formula  system  method  remark  result
reaction of H3O⁺(aq) with the low-k SiOCH model cluster Si(OSiH3)2(CH3)-OSiH3 that hydrolyzes the Si–O bond  3 additional explicit water molecules, 1 M etchant, associative mechanism  ωB97M-V/SMD//B3LYP-D4  this method missed its lab check; probably too high, as the hydronium must stay beside the bond  largest free energy barrier at 25 °C measured from the reactants or any preceding minimum 96.2 kJ/mol; base-10 logarithm of the per-bond Eyring rate in s⁻¹ at 25 °C and an etchant concentration of 1 mol L⁻¹ -4.1; common logarithm of the per-bond second-order rate constant k2 in L mol⁻¹ s⁻¹ (Eyring theory, 25 °C, infinite dilution) -4.1
aqueous cleavage of the Si-O bond of Si(CH2CH2CF3)(OH)2-OSiH3 (a cluster model of a low-k film or a silane's monolayer) by F⁻  3 additional explicit water molecules, 1 M etchant, associative mechanism  LC-ωPBE-D3(BJ)/SMD//B3LYP-D4  this method missed its lab check  largest free energy barrier at 25 °C measured from the reactants or any preceding minimum 76.2 kJ/mol; base-10 logarithm of the per-bond Eyring rate in s⁻¹ at 25 °C and an etchant concentration of 1 mol L⁻¹ -0.6
aqueous cleavage of the Si-Si bond of SiH2(OH)-SiH2CH3 (a cluster model of carbon-doped silicon) by water  +3 explicit H2O, pure H2O, direct, no adduct  PBE0-D3(BJ)/SMD//B3LYP-D4  this method missed its lab check  largest free energy barrier at 25 °C measured from the reactants or any preceding minimum 130.0 kJ/mol; log10 of the Eyring rate constant per bond (s⁻¹) in pure water at 25 °C -10.0
Sn(OH)3-OSi(OH)3 + OH⁻ reaction in water (Sn–O bond breaking, Sn silicate cluster model)  3 additional explicit water molecules, 1 M etchant, hydrolysis  ωB97M-V/SMD//B3LYP-D4  this method missed its lab check; rough, as its top isn't a saddle; the metal has fewer neighbors than in many solids, so may react far more easily than its film; the metal may hold too few waters; ωB97M-V's barriers on metals are below measured ones; forms with a further bridge, which can be much lower, were left out  largest free energy barrier at 25 °C measured from the reactants or any preceding minimum 38.4 kJ/mol; base-10 logarithm of the per-bond Eyring rate in s⁻¹ at 25 °C and an etchant concentration of 1 mol L⁻¹ 6.1
aqueous-phase oxidation of GeHF2-SiH3 (a model cluster for SiGe) with H2O2 at the Ge-Si bond  3 extra explicit H2O, [etchant] = 1 M, multistep oxidation pathway  ωB97M-V/C-PCM//B3LYP-D4  this method missed its lab check; ωB97M-V's barriers for Ge and SiGe are far above those from measured etch rates  largest free energy barrier at 25 °C measured from the reactants or any preceding minimum 83.7 kJ/mol; base-10 logarithm of the per-bond Eyring rate in s⁻¹ at 25 °C and an etchant concentration of 1 mol L⁻¹ -1.9
H3PO4-assisted attack of water on Si(OH)3-OHf(OH)3 (a cluster representing hafnium silicate) that breaks the Si–O bond in aqueous solution  3 additional explicit water molecules, 1 M etchant, associative mechanism  PBE0-D3(BJ)/SMD//B3LYP-D4  this method missed its lab check; the metal has fewer neighbors than in many solids, so may react far more easily than its film; the metal may hold too few waters; forms with a further bridge, which can be much lower, were left out  largest free energy barrier at 25 °C measured from the reactants or any preceding minimum 86.2 kJ/mol; base-10 logarithm of the per-bond Eyring rate in s⁻¹ at 25 °C and an etchant concentration of 1 mol L⁻¹ -2.3
reaction Si(OH)2F-SiH3 + HF (Si-Si cleavage, aqueous, Si cluster model)  associative alternative to the lowest reaction path identified, at 1 M etchant with 3 more explicit waters  ωB97M-V/C-PCM//B3LYP-D4  this method missed its lab check  largest free energy barrier at 25 °C measured from the reactants or any preceding minimum 100.5 kJ/mol
hydrolysis of the Si-Si bond in SiH2(SiH3)-SiH3 (a cluster model of silicon) in aqueous solution  +3 explicit H2O, pure H2O, direct, no adduct  r2SCAN-D4/SMD//B3LYP-D4  this method missed its lab check  largest free energy barrier at 25 °C measured from the reactants or any preceding minimum 124.9 kJ/mol; log10 of the Eyring rate constant per bond (s⁻¹) in pure water at 25 °C -9.1
removal of residual Cl from SiO2 via Si–Cl cleavage by OH⁻(aq) in the cluster model Si(OSiH3)(OH)2-Cl  3 more waters included explicitly, 1 mol dm⁻³ etchant, proceeds directly with no adduct  PBE0-D3(BJ)/SMD//B3LYP-D4  this method missed its lab check  largest free energy barrier at 25 °C measured from the reactants or any preceding minimum 53.1 kJ/mol; base-10 logarithm of the per-bond Eyring rate in s⁻¹ at 25 °C and an etchant concentration of 1 mol L⁻¹ 3.5
Si–F bond cleavage in Si(OH)F2-F via acid hydrolysis with H3O⁺ in water  3 additional explicit water molecules, 1 M etchant, associative mechanism  r2SCAN-D4/SMD//B3LYP-D4  this method missed its lab check; probably too high, as the hydronium must stay beside the bond  largest free energy barrier at 25 °C measured from the reactants or any preceding minimum 69.4 kJ/mol; base-10 logarithm of the per-bond Eyring rate in s⁻¹ at 25 °C and an etchant concentration of 1 mol L⁻¹ 0.6
aqueous cleavage of the Zn-O bond of Zn(OH)(H2O)2-OIn(OH)2(H2O) (a cluster model of an oxide of In, Ga, Zn or Sn, such as IGZO or ITO) by HF with H3O⁺  extra explicit H2O: 3, etchant: 1 mol/L, preassociated, pathway: metal binds incoming ligand first  ωB97M-V/C-PCM//B3LYP-D4  this method missed its lab check; the metal has fewer neighbors than in many solids, so may react far more easily than its film; the metal may hold too few waters; ωB97M-V's barriers on metals are below measured ones; forms with a further bridge, which can be much lower, were left out  largest free energy barrier at 25 °C measured from the reactants or any preceding minimum 51.2 kJ/mol; log₁₀(k_TST/s⁻¹) per bond (25 °C, [preassociated etchant] = 1 M) 3.8
the aqueous cleavage of the W-O bond of WO2(OH)-OWO2OH (a cluster model of WO3) by water (helped by NH3)  3 further explicit waters, etchant at 1 mol/L, hydrolysis  ωB97M-V/SMD//B3LYP-D4  this method missed its lab check; the metal has fewer neighbors than in many solids, so may react far more easily than its film; the metal may hold too few waters; ωB97M-V's barriers on metals are below measured ones; forms with a further bridge, which can be much lower, were left out  largest free energy barrier at 25 °C measured from the reactants or any preceding minimum 55.1 kJ/mol; base-10 logarithm of the per-bond Eyring rate in s⁻¹ at 25 °C and an etchant concentration of 1 mol L⁻¹ 3.1
Si–H bond scission by HF2⁻(aq) in the SiGe model cluster SiH2(GeH3)–H  3 additional explicit water molecules, 1 M etchant, associative mechanism  DLPNO-CCSD(T)/CBS//B3LYP-D4 plus ωB97M-V/SMD solvation  this method missed its lab check  largest free energy barrier at 25 °C measured from the reactants or any preceding minimum 81.1 kJ/mol; base-10 logarithm of the per-bond Eyring rate in s⁻¹ at 25 °C and an etchant concentration of 1 mol L⁻¹ -1.4
reaction Si(OH)3-SiH3 + H3PO4 (Si-Si cleavage, aqueous, Si cluster model)  3 additional explicit water molecules, 1 M etchant, associative mechanism  ωB97M-V/C-PCM//B3LYP-D4  this method missed its lab check  largest free energy barrier at 25 °C measured from the reactants or any preceding minimum 101.4 kJ/mol; base-10 logarithm of the per-bond Eyring rate in s⁻¹ at 25 °C and an etchant concentration of 1 mol L⁻¹ -5.0
cleavage of the Si–O bond by H2O2 (O–O bond retained) in water for the Si(OSiH3)(OH)2-OSiH3 cluster model of SiO2  3 additional explicit water molecules, 1 M etchant, associative mechanism  ωB97M-V/SMD//B3LYP-D4  this method missed its lab check  largest free energy barrier at 25 °C measured from the reactants or any preceding minimum 82.2 kJ/mol; base-10 logarithm of the per-bond Eyring rate in s⁻¹ at 25 °C and an etchant concentration of 1 mol L⁻¹ -1.6; common logarithm of the per-bond second-order rate constant k2 in L mol⁻¹ s⁻¹ (Eyring theory, 25 °C, infinite dilution) -1.6
splitting by F⁻, with water as the solvent, of the Zr–N bond in the ZrF3-NHZr(OH)3 cluster used to model the oxidised surface of a nitride of zirconium  with 3 extra explicit water molecules and 1 M etchant, route where the new group first attaches to the metal  ωB97M-V/C-PCM//B3LYP-D4  this method missed its lab check; the metal has fewer neighbors than in many solids, so may react far more easily than its film; the metal may hold too few waters; ωB97M-V's barriers on metals are below measured ones; forms with a further bridge, which can be much lower, were left out  largest free energy barrier at 25 °C measured from the reactants or any preceding minimum 103.8 kJ/mol; base-10 logarithm of the per-bond Eyring rate in s⁻¹ at 25 °C and an etchant concentration of 1 mol L⁻¹ -5.4